First-principles data

r2SCAN meta-GGA gives tetragonal Ba4SnP (P4/mmm) a site moments (Ba) of 0.05 μB. r2SCAN meta-GGA gives tetragonal ordered ZrIn0.5Ga0.5 (P4/mmm) a computed band gap of 0.00 eV. r2SCAN meta-GGA gives monoclinic Sr2Cd(BO3)2 (C2/m) a mean Bader basin volume (Sr) of 16.2 Å³, a mean Bader basin volume (Cd) of 13.8 Å³, a mean Bader basin volume (B) of 1.6 Å³ and a mean Bader basin volume (O) of 14.4 Å³. r2SCAN+rVV10 predicts that monoclinic Hg2SiF5 (Cm) has an elastic constant (C11) of 64.0 GPa, an elastic constant (C12) of 25.9 GPa, an elastic constant (C13) of 12.3 GPa, an elastic constant (C22) of 35.6 GPa, an elastic constant (C23) of 24.3 GPa and an elastic constant (C33) of 29.1 GPa. r2SCAN+U predicts that monoclinic KLi3Fe(C2O4)3 (C2/c) has a bulk over shear modulus of 4.36, a longitudinal sound speed of 4.71 km/s, a transverse sound speed of 1.97 km/s, a mean sound speed of 2.23 km/s, a Debye temperature of 288 K and a minimum lattice thermal conductivity of 0.91 W/(m K). r2SCAN meta-GGA predicts that hexagonal Y3PtAl3Ge2 (P-62m) has a mean Bader charge (Y) of 1.58 e, a mean Bader charge (Pt) of -3.90 e, a mean Bader charge (Al) of 1.22 e and a mean Bader charge (Ge) of -2.25 e. r2SCAN meta-GGA predicts that cubic CrMnBeAl (F-43m) has a formation energy of -0.15 eV/atom. r2SCAN meta-GGA predicts that orthorhombic Sr2AgN (Cmcm) has a permittivity at 633 nm (ε1) of 1.7 and a permittivity at 633 nm (ε2) of 14. r2SCAN meta-GGA gives Mg2Zr2Pd3 (R3m) a shear modulus of 43.9 GPa, a Young's modulus of 116 GPa, a Poisson ratio of 0.32, a density of 6.88 g/cm³, a hydrostatic bulk modulus of 110 GPa and a universal anisotropy index of 0.00. r2SCAN meta-GGA gives tetragonal EuNi2Sb2 (I4/mmm) a resistivity times mean free path along worst axis of 15.8 ×10⁻¹⁶ Ω m². r2SCAN+U predicts that orthorhombic FeAm2SbO7 (Imma) has a nearest neighbours (Sb–O) of 1.98 Å, a nearest neighbours (Fe–O) of 2.03 Å and a nearest neighbours (Am–O) of 2.23 Å. r2SCAN meta-GGA predicts that orthorhombic RaPb(SO4)2 (Pmc21) has an electrons per atom (filled shells, Pb 6s) of 2.0, a band centre from the valence band top (filled shells, Pb 6s) of -4.83 eV, an electrons per atom (filled shells, Pb 6p) of 0.8, a band centre from the valence band top (filled shells, Pb 6p) of -3.81 eV, an electrons per atom (filled shells, S 3p) of 1.2 and a band centre from the valence band top (filled shells, S 3p) of -5.73 eV.